1. LiScTe4 (P21/c), +2.25% shear strain between [010] and [001]: MACE-MPA-0+D3(BJ) (machine-learned potential) energy difference ΔE with respect to the unstrained lattice 0.656 meV/atom, shear component of the stress tensor 0.341 GPa
2. orthorhombic ordered Ge₀.₃₇₅Si₀.₆₂₅ (Amm2), +1% isotropic strain within the (100) plane: SevenNet-0 (machine-learned potential) energy difference ΔE with respect to the unstrained lattice 1.827 meV/atom, average of the two in-plane principal stresses (tension taken as positive) 1.337 GPa
3. tetragonal Sr₂MnCoO₆ (P4/mmm), strained +1.8% in shear between [100] and [001]: PET-OMat-S (machine-learned potential) energy difference ΔE with respect to the unstrained lattice 1.031 meV/atom, shear component of the stress tensor 1.572 GPa
4. nickeline (nickel monoarsenide), +1.5% [112̄0] uniaxial strain: PET-MAD-S 1.6 (machine-learned potential) energy difference ΔE with respect to the unstrained lattice 1.385 meV/atom, axial stress under uniaxial loading (tensile positive) 2.174 GPa
5. Zn6S2Se3Te (P3m1), +1.5% shear strain between [0001] and [1-100]: Stillinger-Weber (force field) energy difference ΔE with respect to the unstrained lattice 0.484 meV/atom, shear component of the stress tensor 0.436 GPa
6. rhombohedral HfZr₂Ti₂N₅ (R3m), +2.4% biaxial (0001) strain at constant perpendicular cell length: PET-OMAD-S (machine-learned potential) energy difference ΔE with respect to the unstrained lattice 20.89 meV/atom, average of the two in-plane principal stresses (tension taken as positive) 12.36 GPa
7. tetragonal ordered Mg₀.₅Zn₀.₅O (P4/mmm), -1.5% isotropic strain within the (001) plane: LDA+U energy difference ΔE with respect to the unstrained lattice 5.001 meV/atom, average of the two in-plane principal stresses (tension taken as positive) -5.600 GPa
8. hexagonal hafnium(IV) silicate (HfSiO₄) (P6̄m2), -4.5% biaxial (0001) strain at constant perpendicular cell length: PET-OMAD-S (machine-learned potential) energy difference ΔE with respect to the unstrained lattice 75.48 meV/atom, average of the two in-plane principal stresses (tension taken as positive) -12.63 GPa